First-principles data

| compound | system | theory | remark | electronic energy of reaction [eV] | reaction free energy at 200 °C with each gas at 1 bar [eV] | reaction free energy at 300 °C with each gas at 1 bar [eV] | reaction free energy at 400 °C with each gas at 1 bar [eV] |
|---|---|---|---|---|---|---|---|
| reaction HfCp2Cl2(g) + 15/8 SiH3Cl(g) → HfSi(s) + 13/8 CpH(g) + 7/8 SiCl2(g) + 15/16 C2H4(g) + 17/8 HCl(g) | - | RPBE//rev-vdW-DF2 | this method missed its lab check, putting depositions too far uphill | 4.01 | 2.10 | 1.70 | 1.30 |
| reaction ZrI4(gas) + 4 SiH2Cl2(gas) ⟶ ZrSi2(solid) + 2 SiI2(gas) + 8 HCl(gas) | - | optB88-vdW//rev-vdW-DF2 | this method missed its lab check, putting depositions too far uphill | 9.54 | 6.24 | 5.60 | 4.95 |
| reaction Ni(tmeda)Cl2(g) + H2O2(g) → Ni(s) + tmeda(g) + O2(g) + 2 HCl(g) | tmeda: tetramethylethylenediamine | rev-vdW-DF2 | this method missed its lab check, putting depositions too far uphill | 2.06 | 0.27 | -0.04 | -0.34 |
| reaction Ru(cymene)(chd)(g) + 5/2 (CH3)3CNH2(g) → Ru(s) + 47/4 C2H4(g) + 5/2 HCN(g) | chd: 1,3-cyclohexadiene, cymene: p-cymene | RPBE//rev-vdW-DF2 | this method missed its lab check, putting depositions too far uphill | 9.85 | 0.08 | -1.72 | -3.50 |
| reaction 1/2 AlH3(N(CH3)3)(g) + 1/2 [Cu(Me-amd)]2(g) → Cu(s) + 1/2 AlH2(Me-amd)(g) + 1/2 HMe-amd(g) + 1/2 N(CH3)3(g) | HMe-amd: N,N'-dimethylacetamidine, Me-amd: N,N'-dimethylacetamidinate | rev-vdW-DF2 | this method missed its lab check, putting depositions too far uphill | -0.90 | -1.36 | -1.46 | -1.56 |
| reaction PtF6(g) + 3/2 (CH3)2NNH2(g) → Pt(s) + CH3NCH2(g) + HCN(g) + 1/2 N2(g) + 6 HF(g) | - | rev-vdW-DF2 | this method missed its lab check, putting depositions too far uphill | -6.51 | -11.07 | -11.93 | -12.80 |
| the reaction CoCp2(g) + 2/3 Si3H8(g) → CoSi2(s) + 5 C2H2(g) + 8/3 H2(g) | - | RPBE//rev-vdW-DF2 | this method missed its lab check, putting depositions too far uphill | 7.74 | 3.16 | 2.32 | 1.47 |
| reaction Ti(N(CH3)2)3Cp(g) + 2 SiH2Cl2(g) → TiSi2(s) + CpH(g) + 3 CH3NCH2(g) + H2(g) + 4 HCl(g) | - | rev-vdW-DF2 | this method missed its lab check, putting depositions too far uphill | 7.06 | 2.49 | 1.65 | 0.81 |
| the reaction CoCp(CO)2(g) + 2 Si2Cl6(g) + 5/2 H2(g) → CoSi(s) + 3 SiCl4(g) + CH3CH2CH3(g) + C2H2(g) + 2 CO(g) | - | rev-vdW-DF2 | this method missed its lab check, putting depositions too far uphill | 0.22 | -0.71 | -0.95 | -1.18 |
| reaction MoO2(acac)2(g) + 3 HCOOH(g) → Mo(s) + 2 CH2CCHC(CH2)OH(g) + 3 CO2(g) + 4 H2O(g) | acac: acetylacetonate | optB88-vdW//rev-vdW-DF2 | this method missed its lab check, putting depositions too far uphill | 5.59 | 1.72 | 0.97 | 0.22 |
| 5 Ti(CH3CH(CH3)O)4 + 3 Si2H6 → Ti5Si3 + 20 CH3C(CH3)O + 13 H2 + 3 SiH4 (Ti5Si3 solid, all other species gaseous) | - | optB88-vdW//rev-vdW-DF2 | this method missed its lab check, putting depositions too far uphill | 30.55 | 6.84 | 2.66 | -1.51 |
| reaction 32/5 Ti5Si3(s) + TiCpCl3(g) → 24/5 Ti5Si4(s) + 3/2 TiCl2(s) + 5/2 TiH2(s) + 5 TiC(s) | - | rev-vdW-DF2 | this method missed its lab check, putting depositions too far uphill | -9.52 | -8.27 | -7.92 | -7.57 |
| reaction WCl5(g) + 5/2 SiH4(g) → W(s) + 5/2 SiCl2(g) + 5 H2(g) | - | r2SCAN+rVV10//rev-vdW-DF2 | this method missed its lab check, putting depositions too far uphill | 0.97 | -1.73 | -2.23 | -2.74 |
| reaction 1/2 [ScCl3]2(g) + 4 SiH3N(CH3)2(g) → ScSi(s) + 4 CH3NCH2(g) + 3 SiH3Cl(g) + 7/2 H2(g) | - | RPBE//rev-vdW-DF2 | this method missed its lab check, putting depositions too far uphill | 6.27 | 1.78 | 1.02 | 0.24 |
| the reaction 5 Mo((CH3)3CN)2(N(CH3)2)2(g) + 3 SiH4(g) → Mo5Si3(s) + 10 CH3C(CH2)CH3(g) + 20 HCN(g) + 31 H2(g) | - | r2SCAN+rVV10//rev-vdW-DF2 | this method missed its lab check, putting depositions too far uphill | 44.89 | 1.75 | -5.68 | -13.16 |
| reaction 8 Ti(CH3)Cl3(g) + SiCl4(g) + 4 H2(g) → TiSi(s) + 7 TiCl4(g) + 8 CH4(g) | - | rev-vdW-DF2 | this method missed its lab check, putting depositions too far uphill | -8.75 | -8.27 | -8.32 | -8.35 |
| the reaction Ni(iPr-dad)2(g) + Al(CH3)3(g) → NiAl(s) + 4 CH3CH(CH3)NCH2(g) + 2/3 CH3CCH(g) + 1/2 C2H4(g) + 1/6 H2(g) | iPr-dad: 1,4-diisopropyl-1,4-diazabutadiene | rev-vdW-DF2 | this method missed its lab check, putting depositions too far uphill | 2.01 | -0.84 | -1.39 | -1.93 |
| reaction 7 CoSi(s) + Co(iPr-amd)2(g) → 4 Co2Si(s) + Si3N4(s) + 15/2 C(s) + 17/2 CH4(g) | iPr-amd: N,N'-diisopropylacetamidinate | rev-vdW-DF2 | this method missed its lab check, putting depositions too far uphill | -9.92 | -15.03 | -15.94 | -16.82 |
| reaction of Ir(CH2CHCH2)(CO)3(g) with 3 O2(g) to give Ir(s), 3 CO2(g), 3 CO(g) and 5/2 H2(g) | - | optB88-vdW//rev-vdW-DF2 | this method missed its lab check, putting depositions too far uphill | -10.18 | -13.32 | -13.86 | -14.41 |
| the reaction Ti(CH3CH(CH3)O)4(g) + 3 Al(CH3)3(g) → Al3Ti(s) + 4 CH3CHCH2(g) + 5/3 CH3CCH(g) + 4 CO(g) + 73/6 H2(g) | - | r2SCAN+rVV10//rev-vdW-DF2 | this method missed its lab check, putting depositions too far uphill | 20.42 | 6.98 | 4.74 | 2.48 |
| reaction 2 NiCp(NO)(g) + 3 Al(CH3)3(g) → Ni2Al3(s) + 2 CpH(g) + HCN(g) + 2 CO(g) + 1/2 N2(g) + 6 CH4(g) | - | optB88-vdW//rev-vdW-DF2 | this method missed its lab check, putting depositions too far uphill | -5.87 | -9.35 | -10.03 | -10.70 |
| reaction Co(CH2CHCH2)(CO)3(g) + 3/8 (CH3)3CNH2(g) → Co(s) + 3/8 CH3C(CH2)NH2(g) + 13/8 CH2CCH2(g) + 3/2 CO2(g) | - | optB88-vdW//rev-vdW-DF2 | this method missed its lab check, putting depositions too far uphill | 1.85 | 0.30 | 0.01 | -0.28 |
| reaction 3/4 Co(s) + N2O(g) → 1/4 Co3O4(s) + N2(g) | - | r2SCAN+rVV10//rev-vdW-DF2 | not checked against measurements | -2.92 | -2.85 | -2.83 | -2.81 |